DFT results

PBEsol run on (101) surface of α-cristobalite SiO2 with 4.9 Q³ silanols/nm², band of the Si-O stretch of OH bonded to Si (mixed with the motion of the slab's own bonds; the higher in wavenumber of 2 such; 2 modes per cell) at the reacting site after the step O-HfCl3* + H2O → O-HfCl2(OH)* + HCl (earlier: HfCl4 binds at O-H and loses Cl as HCl), cell covering 1.6 square nanometres (remark: such values missed their lab check in r2SCAN+rVV10; the product may have lower forms) finished: ω_harm (intensity-weighted mean) = 975 cm-1
HSE06-D3(BJ) run on β-Si3N4(10-10) with NH2 and NH coverages of 4.5 and 4.5 nm⁻², band of the rock of CH3 bonded to Si (mixed with the antisymmetric Si-C stretch of CH3 bonded to Si; motion of the slab's own bonds; the 3rd highest in wavenumber of 3 such; 2 modes per cell) at the reacting site after the step N-H* + SiMe3(NMe2) → N-SiMe3* + HNMe2, cell covering 1.3 square nanometres (remark: such values missed their lab check in r2SCAN+rVV10; the product may have lower forms; less sure, as it couples to atoms that were held) finished: ω_harm (intensity-weighted mean) = 669 cm-1
r2SCAN+rVV10 run on adsorbate-free Mo(110), band of the symmetric Mo-C stretch of C bonded to three Mo and O (one mode per cell) at the reacting site after the step W(CO)6 → W(CO)5* + CO*, cell covering 1.1 square nanometres (remark: such values missed their lab check in r2SCAN+rVV10; the product may have lower forms) finished: harmonic wavenumber = 528 cm-1
rev-vdW-DF2 run on amorphous InGaZnO4 surface with 6.9 OH groups per nm², band of the Si-H stretch of SiH3 bonded to O (the highest in wavenumber of 3 such; one mode per cell) at the reacting site before the step O-H* + O-SiH3* → (O)2SiH2* + H2 (earlier: SiH3(NiPr2) binds at O-H and loses NiPr2 as HNiPr2), cell covering 1.2 square nanometres (remark: such values missed their lab check in r2SCAN+rVV10; one small patch, and a learned potential made the glass) finished: harmonic wavenumber = 2162 cm-1